Computed values

When an O atom (neighbours In at 2.05 Å (which has 5 O), In at 2.09 Å (6 O), In at 2.29 Å (4 O); 2.26 Å from the defect) at an O vacancy with one H 3.4 Å away (charge -1; as H on metal; the missing O was bonded to 3 In and 1 Zn; the metals nearest to the vacant site are Ga at 1.6 Å, In at 1.7 Å, In at 2.4 Å, Zn at 3.0 Å and In at 3.6 Å) in amorphous InGaZnO_x (In/Ga/Zn molar ratio 2/1/1) is calculated with r2SCAN (remark: not checked against measurements; a learned potential made the glass; metals trap two of the electrons, and in HSE06 such forms are almost never as stable as charge +1; without the cell's charged background, about 0.2 eV higher per unit of positive charge; with the core hole its sign may differ), the initial-state O 1s binding-energy shift (relative to its element's mean in the defect-free film) is -0.61 eV and the initial-state O 1s binding-energy shift (relative to the same atom without the defect) is -0.83 eV. When an O atom (bonded to 1 In and 2 Ga; 3.74 Å from the defect) at an O vacancy holding one H (charge -1; as H on metal; the missing O was bonded to 1 In and 2 Ga; nearest metals In at 1.8 Å, Ga at 1.8 Å, Ga at 2.4 Å, Ga at 3.2 Å and Ga at 3.3 Å) in amorphous InGaZnO_x (In/Ga/Zn molar ratio 1/4/1) is calculated with r2SCAN (remark: not checked against measurements; a learned potential made the glass; metals trap two of the electrons, and in HSE06 such forms are almost never as stable as charge +1; without the cell's charged background, about 0.2 eV higher per unit of positive charge; with the core hole its sign may differ), the initial-state O 1s binding-energy shift (relative to its element's mean in the defect-free film) is 0.19 eV and the initial-state O 1s binding-energy shift (relative to the same atom without the defect) is 0.06 eV. When an O atom (bonded to 4 Zn; 2.97 Å from the defect) at interstitial H (charge -1; as H on metal; nearest metals Zn at 1.6 Å, Zn at 1.7 Å, Ga at 2.7 Å, Zn at 3.0 Å and Ga at 3.5 Å) in non-crystalline Ga-Zn oxide of metal composition Ga:Zn = 1:2 is calculated with r2SCAN (remark: not checked against measurements; a learned potential made the glass; usually not the lowest form at this charge; includes a lasting rearrangement of the glass; without the cell's charged background, about 0.2 eV higher per unit of positive charge; with the core hole its sign may differ), the initial-state O 1s binding-energy shift (relative to its element's mean in the defect-free film) is -0.07 eV and the initial-state O 1s binding-energy shift (relative to the same atom without the defect) is 0.16 eV. We ran r2SCAN on an O atom (bonded to 3 In; to 4 In without the defect; 3.89 Å from the defect) at an O vacancy holding two H (charge +2; as one H on metal and a hydroxyl; the missing O was bonded to 1 In and 2 Zn; nearest metals Zn at 1.9 Å, Zn at 2.0 Å, In at 2.2 Å, Zn at 2.7 Å and Zn at 3.1 Å) in amorphous InGaZnO_x (In/Ga/Zn molar ratio 5/1/6) (remark: not checked against measurements; a learned potential made the glass; without the cell's charged background, about 0.2 eV higher per unit of positive charge; with the core hole its sign may differ) and found that its initial-state O 1s binding-energy shift (relative to its element's mean in the defect-free film) is -0.07 eV and its initial-state O 1s binding-energy shift (relative to the same atom without the defect) is 0.07 eV. When an O atom (bonded to 2 In and 1 Ga; 2.98 Å from the defect) at an O vacancy with one H 3.0 Å away (charge +1; as H on metal; the missing O was bonded to 2 In and 2 Ga; the metals nearest to the vacant site are In at 2.2 Å, Ga at 2.4 Å, Ga at 2.4 Å, In at 2.8 Å and Ga at 3.4 Å) in non-crystalline In-Ga oxide of metal composition In:Ga = 1:1 is calculated with r2SCAN (remark: not checked against measurements; a learned potential made the glass; without the cell's charged background, about 0.2 eV higher per unit of positive charge; with the core hole its sign may differ), the initial-state O 1s binding-energy shift (relative to its element's mean in the defect-free film) is 0.08 eV and the initial-state O 1s binding-energy shift (relative to the same atom without the defect) is -0.02 eV. When an O atom (bonded to 2 In and 2 Ga; 3.03 Å from the defect) at an O vacancy (charge +2; the missing O was bonded to 2 Ga; nearest metals Ga at 1.9 Å, Ga at 2.7 Å, Ga at 2.8 Å, In at 2.8 Å and Ga at 3.1 Å) in non-crystalline In-Ga oxide of metal composition In:Ga = 1:2 is calculated with r2SCAN (remark: not checked against measurements; a learned potential made the glass; without the cell's charged background, about 0.2 eV higher per unit of positive charge; with the core hole its sign may differ), the initial-state O 1s binding-energy shift (relative to its element's mean in the defect-free film) is 0.21 eV and the initial-state O 1s binding-energy shift (relative to the same atom without the defect) is 0.09 eV. When an O atom (bonded to 2 In and 2 Zn; to 1 In and 2 Zn without the defect; 2.77 Å from the defect) at interstitial H (charge -1; as H on metal; nearest metals In at 1.9 Å, In at 2.0 Å, Zn at 2.7 Å, In at 2.9 Å and In at 3.5 Å) in non-crystalline In-Zn oxide of metal composition In:Zn = 5:1 is calculated with r2SCAN (remark: not checked against measurements; a learned potential made the glass; usually not the lowest form at this charge; includes a lasting rearrangement of the glass; without the cell's charged background, about 0.2 eV higher per unit of positive charge; with the core hole its sign may differ), the initial-state O 1s binding-energy shift (relative to its element's mean in the defect-free film) is -0.35 eV and the initial-state O 1s binding-energy shift (relative to the same atom without the defect) is 0.15 eV. When an O atom (bonded to 1 In and 2 Ga; 3.94 Å from the defect) at interstitial H (charge -1; as a hydroxyl; nearest metals Ga at 2.6 Å, In at 2.7 Å, In at 2.7 Å, In at 2.8 Å and Ga at 3.0 Å) in non-crystalline In-Ga oxide of metal composition In:Ga = 2:1 is calculated with r2SCAN (remark: not checked against measurements; a learned potential made the glass; it may ionize in a larger cell; metals trap two of the electrons, and in HSE06 such forms are almost never as stable as charge +1; without the cell's charged background, about 0.2 eV higher per unit of positive charge; with the core hole its sign may differ), the initial-state O 1s binding-energy shift (relative to its element's mean in the defect-free film) is -0.18 eV and the initial-state O 1s binding-energy shift (relative to the same atom without the defect) is -0.05 eV. When an O atom (neighbours Ga at 1.85 Å (which has 4 O), Zn at 1.90 Å (4 O), Ga at 1.94 Å (3 O); 3.09 Å from the defect) at an O vacancy holding one H (charge -1; as H on metal; the missing O was bonded to 1 Ga and 2 Zn; nearest metals Zn at 1.6 Å, Ga at 1.7 Å, Zn at 2.1 Å, Zn at 3.2 Å and Ga at 3.3 Å) in amorphous InGaZnO_x (In/Ga/Zn molar ratio 1/1/2) is calculated with r2SCAN (remark: not checked against measurements; a learned potential made the glass; it may ionize in a larger cell; metals trap two of the electrons, and in HSE06 such forms are almost never as stable as charge +1; without the cell's charged background, about 0.2 eV higher per unit of positive charge; with the core hole its sign may differ), the initial-state O 1s binding-energy shift (relative to its element's mean in the defect-free film) is -0.24 eV and the initial-state O 1s binding-energy shift (relative to the same atom without the defect) is -0.43 eV. We ran r2SCAN on an O atom (bonded to 3 Ga; 3.60 Å from the defect) at interstitial H (charge -1; as a hydroxyl; nearest metals Ga at 2.5 Å, Ga at 2.5 Å, Ga at 2.7 Å, Ga at 3.2 Å and Ga at 3.2 Å) in a-Ga2O3 (remark: not checked against measurements; a learned potential made the glass; metals trap two of the electrons; without the cell's charged background, about 0.2 eV higher per unit of positive charge; with the core hole its sign may differ) and found that its initial-state O 1s binding-energy shift (relative to its element's mean in the defect-free film) is -0.52 eV and its initial-state O 1s binding-energy shift (relative to the same atom without the defect) is 0.03 eV. When an O atom (bonded to 2 Ga and 1 Zn; 2.64 Å from the defect) at an O vacancy with one H 2.1 Å away (charge -1; as H on metal; the missing O was bonded to 1 Ga and 3 Zn; the metals nearest to the vacant site are Ga at 1.7 Å, Zn at 1.8 Å, Zn at 2.0 Å, Zn at 2.6 Å and Zn at 2.7 Å) in amorphous InGaZnO4 (cooled at 270 K/ps) is calculated with r2SCAN (remark: not checked against measurements; a learned potential made the glass; it may ionize in a larger cell; metals trap two of the electrons, and in HSE06 such forms are almost never as stable as charge +1; includes a lasting rearrangement of the glass; without the cell's charged background, about 0.2 eV higher per unit of positive charge; with the core hole its sign may differ), the initial-state O 1s binding-energy shift (relative to its element's mean in the defect-free film) is -0.39 eV and the initial-state O 1s binding-energy shift (relative to the same atom without the defect) is -0.46 eV. When an O atom (neighbours In at 2.05 Å (which has 6 O), In at 2.07 Å (6 O), In at 2.29 Å (5 O), In at 2.50 Å (4 O); 3.19 Å from the defect) at an O vacancy holding one H (charge -1; as H on metal; the missing O was bonded to 2 In and 2 Zn; nearest metals In at 1.4 Å, In at 2.3 Å, Zn at 2.4 Å, Zn at 3.1 Å and Zn at 3.1 Å) in amorphous In-Ga-Zn oxide (In:Ga:Zn = 2:1:3) is calculated with r2SCAN (remark: not checked against measurements; a learned potential made the glass; it may ionize in a larger cell; metals trap two of the electrons, and in HSE06 such forms are almost never as stable as charge +1; without the cell's charged background, about 0.2 eV higher per unit of positive charge; with the core hole its sign may differ), the initial-state O 1s binding-energy shift (relative to its element's mean in the defect-free film) is -0.34 eV and the initial-state O 1s binding-energy shift (relative to the same atom without the defect) is -0.50 eV.